DFT results

Within LDA, tetragonal BaCaSn2O6 in #123 (remark: doubtful) is found to have a hole mass (harmonic mean over directions) of 1.033 m_e. Within GGA-PBEsol, rhombohedral ScGaN2 in #166 is found to have a hole mass (harmonic mean over directions) of 0.644 m_e. Within r²SCAN, rhombohedral CaAl2TiO6 in #155 (remark: doubtful) is found to have a hole mass (harmonic mean over directions) of 1.039 m_e. An ultrathin sheet of germanium monosulfide (+1.2% biaxial strain in its plane) was studied in LDA, where its hole mass (harmonic mean over directions) equals 0.613 m_e. Within r²SCAN, magnesia (-1.6% biaxial strain in the (001) plane) is found to have a hole mass (harmonic mean over directions) of 1.000 m_e. Within LDA, rhombohedral RbLaF4 in #166 (-0.8% biaxial strain in the (0001) plane) (remark: doubtful) is found to have a hole mass (harmonic mean over directions) of 3.268 m_e. Within GGA-PBE, rhombohedral ScBiAl2O6 in #146 is found to have a hole mass (harmonic mean over directions) of 1.647 m_e. An ultrathin sheet of In4TeSeS2 was studied in GLLB-SC, where its hole mass (harmonic mean over directions) equals 0.296 m_e. monoclinic Ge2SiN4 in #6 was studied in PW91 (remark: doubtful), where its hole mass (harmonic mean over directions) equals 1.440 m_e. orthorhombic Ta2NbSbO10 in #25 was studied in GGA-PBE, where its hole mass (harmonic mean over directions) equals 1.793 m_e. Within PBE+D3(BJ), trigonal InGa3Se4 in #156 (-1% biaxial strain in the (0001) plane) is found to have a hole mass (harmonic mean over directions) of 0.214 m_e, an energy relative to the unstrained cell of 1.760 meV/atom and a mean in-plane stress, positive in tension of -1.044 GPa. Within LDA, rhombohedral HfGeSi4N8 in #160 (-3% biaxial strain in the (10-10) plane) is found to have a hole mass (harmonic mean over directions) of 0.823 m_e, an energy relative to the unstrained cell of 32.73 meV/atom and a mean in-plane stress, positive in tension of -19.52 GPa. Within GGA-PBE, alpha-lithia (at 4.5 GPa) is found to have a hole mass (harmonic mean over directions) of 1.351 m_e. rhombohedral Li6SbBi in #166 (+0.5% biaxial strain in the (0001) plane) was studied in GGA-PBE, where its hole mass (harmonic mean over directions) equals 0.208 m_e, its energy relative to the unstrained cell equals 0.263 meV/atom and its mean in-plane stress, positive in tension equals 0.448 GPa. monoclinic TlAu3S2 in #12 was studied in GGA-PBE (remark: doubtful), where its hole mass (harmonic mean over directions) equals 0.844 m_e. Within optB88-vdW, LiAgCl2 in R3m (remark: doubtful) is found to have a hole mass (harmonic mean over directions) of 2.534 m_e. rhombohedral K4Cl3Br in #166 (+3% biaxial strain in the (0001) plane) was studied in WC, where its hole mass (harmonic mean over directions) equals 2.400 m_e. An ultrathin sheet of ZrSn2S3Se3 was studied in LDA, where its hole mass (harmonic mean over directions) equals 0.209 m_e. Within r2SCAN+D3(BJ)-ATM, cubic In4SbP3 in #215 is found to have a hole mass (harmonic mean over directions) of 0.101 m_e, a shear modulus (Hill average) of 30.27 GPa, a Young's modulus (Hill average) of 78.17 GPa, an elastic constant C11 of 89.11 GPa and an elastic constant C12 of 48.98 GPa. Within r2SCAN+D3(BJ), trigonal W2SSeTe2 in #156 (-1.5% biaxial strain in the (0001) plane) is found to have a hole mass (harmonic mean over directions) of 0.949 m_e, an energy relative to the unstrained cell of 6.860 meV/atom and a mean in-plane stress, positive in tension of -3.325 GPa. Within GFN1-xTB (tight binding), SiGe in P3m1 (remark: doubtful: the gap is so narrow that the bands may be inverted) is found to have a hole mass (harmonic mean over directions) of 0.188 m_e. Within r2SCAN+rVV10, rhombohedral NaBiHf2O6 in #146 is found to have a hole mass (harmonic mean over directions) of 2.848 m_e. Within LDA, Mg6PAs3 in R-3m is found to have a hole mass (harmonic mean over directions) of 0.473 m_e. hexagonal KZnCO3F in #187 was studied in r²SCAN (remark: doubtful), where its hole mass (harmonic mean over directions) equals 2.413 m_e.